Calculations on the (100) tetragonal tantalum aluminum germanide Ta4AlGe surface (I422) (9.4 Å slab) with r²SCAN yield a γ_surf of 2.84 J/m^2.
With GGA-PBEsol, we obtain for the point defect Pb(Ta) in tetragonal intermetallic TaW7 (P4/mmm) (sublattice concentration 1/4) a density of states N(E) averaged over approximately EF ± 0.4 eV of 0.426 states/eV per atom.
Calculations on the point defect Na(Ba) (9-fold site) in tetragonal barium zirconium oxide Ba4Zr3O10 (I4/mmm) (sublattice concentration 1/8) with HSE06 yield a theoretical maximum gap around the Fermi energy of 4.473 eV, a theoretical highest occupied to lowest unoccupied eigenvalue gap of 0.000 eV, a net spin magnetic moment per cell of 1 μ_B and a largest local magnetic moment (spin contribution) of 0.162 μ_B.
Calculations on Pt substituting for Si in Hf3Si2 (P4/mbm) (1 in 12) with r²SCAN yield a ΔE_sub of 0.27 eV.
With HSE06, we obtain for the (100) monoclinic magnesium gallium arsenide MgGaAs surface (C2) (11.1 Å slab) an E_vac − E_VBM of 4.52 eV.
With SOGGA11, we obtain for the neutral point defect V(Hf) in trigonal hafnium zirconium titanium telluride HfZrTiTe6 (P3m1) (36 atoms per supercell, pure elements as reference) (remark: doubtful: it includes the strain energy of another functional's geometry) an E_form of 5.67 eV.
With WC, we obtain for the point defect Sr(Ta) in rhombohedral barium lanthanum tantalum oxide Ba2LaTaO6 (R-3) (sublattice concentration 1/4) a net spin magnetic moment per cell of 2.999 μ_B and a largest local magnetic moment (spin contribution) of 0.365 μ_B.
Calculations on monoclinic intermetallic Sr2In3Bi2 (C2/m) with rVV10 yield a theoretical energy gap of 0.00 eV.
Calculations on monoclinic lutetium tantalum niobium oxide Lu2TaNbO8 (C2) with SevenNet-l3i5 (machine-learned potential) yield a V/N of 12.1 Å³ per atom.
Calculations on tetragonal hafnium niobium nitride Hf4NbN5 (I4/m) with r²SCAN yield a density of states N(E) averaged over approximately EF ± 0.2 eV of 0.241 states/eV per atom.
Calculations on the point defect Te(As) (site 6 of 6) in trigonal GaAl3B2As6 (P3m1) (sublattice concentration 1/18) with PET-OMAD-S+D3(BJ) (machine-learned potential) yield a ΔE_sub of 0.85 eV.
With r²SCAN, we obtain for monoclinic GeSi5 (P2_1/m) a formation energy from the elements of 0.01 eV per atom.